Simulation summary

1. MoTaTe4 (#31): r2SCAN+D4 shear modulus 21 GPa, Young's modulus 54 GPa